hydroxylated m-ZrO₂(-111) slab with 4.5 bridge-bonded OH per nm² of surface, surface Zr atom (bonded to 6 O, and to F of the adsorbate; 1.4 Å below the adsorbate-free surface's top heavy atom; one of 2 alike) beside reacted F2 (split into 2 × F (on Zr)), surface coverage 0.75 nm⁻²
functional: r2SCAN ΔSCF on r2SCAN+rVV10 geometries
remark: its lab check passed, but had no case like this; its calibration, in a metal, may not carry over; other products may be lower; less sure for a transition metal in a compound
Zr 3d5/2 core-level binding energy (CLBE, from the surface's pre-adsorption vacuum level, aligned to one measured peak): 186.30 eV